Crystal, Symmetry, System, Functional, Result
low cristobalite (silicon dioxide), -, "(001) surface, film 8.8 angstroms in thickness", PBEsol, mean distance to the nearest neighbour 1.591 Å; distance between the film's outermost nuclei 7.856 Å; shortest distance between two atoms 1.520 Å
tetragonal VNbO4, "I-4m2, no. 119", "(100) surface, film 5.8 angstroms in thickness", PBEsol, mean distance to the nearest neighbour 1.882 Å; distance between the film's outermost nuclei 4.871 Å; shortest distance between two atoms 1.750 Å
tetragonal RuCuAl2, "P4/mmm, no. 123", "(110) surface, film 8.5 angstroms in thickness", LDA, mean distance to the nearest neighbour 2.516 Å; distance between the film's outermost nuclei 6.456 Å; shortest distance between two atoms 2.468 Å
beta1-NiZn, -, "(110) surface, film 5.8 angstroms in thickness", PBE, mean distance to the nearest neighbour 2.473 Å; distance between the film's outermost nuclei 4.012 Å; shortest distance between two atoms 2.417 Å
monoclinic SnGeBi4Te8, "C2/m, no. 12", "free-standing 2D crystal, 2 ML", rev-vdW-DF2, mean distance to the nearest neighbour 3.062 Å; height between the outermost atoms 25.14 Å; mean spacing of the layers 13.94 Å
trigonal PtSeTe, "P3m1, no. 156", "(11-20) surface, film 5.9 angstroms in thickness", PBE, mean distance to the nearest neighbour 2.540 Å; distance between the film's outermost nuclei 3.692 Å; shortest distance between two atoms 2.454 Å
trigonal AgCuZn3, "P3m1, no. 156", "(11-20) surface, film 8.5 angstroms in thickness", PBE, mean distance to the nearest neighbour 2.545 Å; distance between the film's outermost nuclei 6.488 Å; shortest distance between two atoms 2.489 Å
hexagonal LiPt, "P-6m2, no. 187", "(11-20) surface, film 4.1 angstroms in thickness", PBE, mean distance to the nearest neighbour 2.654 Å; distance between the film's outermost nuclei 3.269 Å; shortest distance between two atoms 2.578 Å
trigonal Ga2NP, "P3m1, no. 156", "(11-20) surface, film 7.1 angstroms in thickness", PBE, mean distance to the nearest neighbour 2.020 Å; distance between the film's outermost nuclei 6.403 Å; shortest distance between two atoms 1.873 Å
Ni2MnIn, Fm-3m, "(110) surface, 6.4 Å film", PBE, mean distance to the nearest neighbour 2.540 Å; distance between the film's outermost nuclei 4.841 Å; shortest distance between two atoms 2.474 Å
tetragonal NbS2 (niobium disulphide), "P42/mnm, no. 136", "(100) surface, film 15.0 angstroms in thickness", PBEsol, mean distance to the nearest neighbour 2.374 Å; distance between the film's outermost nuclei 14.69 Å; shortest distance between two atoms 2.300 Å
orthorhombic W3GeSi5, "Fmm2, no. 42", "(100) surface, film 9.1 angstroms in thickness", PBEsol, mean distance to the nearest neighbour 2.523 Å; distance between the film's outermost nuclei 7.319 Å; shortest distance between two atoms 2.489 Å